{"compound": "rock salt strontium sulphide", "space_group": "Fm-3m", "system": "+4.5% biaxial strain in the (111) plane", "method": "DFT (r2SCAN)", "energy relative to the unstrained cell [meV/atom]": 30.92, "mean in-plane stress, positive in tension [GPa]": 3.810}
{"compound": "rock salt sodium bromide", "system": "+1% uniaxial strain along [001]", "method": "DFT (PBEsol)", "energy relative to the unstrained cell [meV/atom]": 0.152, "uniaxial stress, positive in tension [GPa]": 0.415}
{"compound": "Ca3NSb", "space_group": "Pm-3m", "system": "-2% biaxial strain in the (111) plane", "method": "PET-OMAD-S (machine-learned potential)", "energy relative to the unstrained cell [meV/atom]": 8.427, "mean in-plane stress, positive in tension [GPa]": -3.154}
{"compound": "ordered AlP0.5As0.5", "space_group": "P-4m2", "system": "+4.5% biaxial strain in the (001) plane, other dimensions held", "method": "PET-MAD-S 1.6 (machine-learned potential)", "energy relative to the unstrained cell [meV/atom]": 41.64, "mean in-plane stress, positive in tension [GPa]": 6.312}
{"compound": "w-boron nitride", "space_group": "P63mc", "system": "-3.6% biaxial strain in the (10-10) plane, other dimensions held", "method": "DFT (PBE)", "energy relative to the unstrained cell [meV/atom]": 56.18, "mean in-plane stress, positive in tension [GPa]": -43.68}
{"compound": "magnesium silicide", "space_group": "Fm-3m", "system": "+1.5% uniaxial strain along [001]", "method": "PET-OMat-S (machine-learned potential)", "energy relative to the unstrained cell [meV/atom]": 1.779, "uniaxial stress, positive in tension [GPa]": 1.728}
{"compound": "magnesia", "space_group": "Fm-3m", "system": "+1.12% shear strain between [001] and [110]", "method": "rigid-ion Morse (force field)", "energy relative to the unstrained cell [meV/atom]": 0.392, "shear stress [GPa]": 1.177}
{"compound": "ordered In0.5Ga0.5N", "space_group": "P-4m2", "system": "+1% biaxial strain in the (110) plane", "method": "SevenNet-l3i5+D3(BJ) (machine-learned potential)", "energy relative to the unstrained cell [meV/atom]": 1.347, "mean in-plane stress, positive in tension [GPa]": 1.583}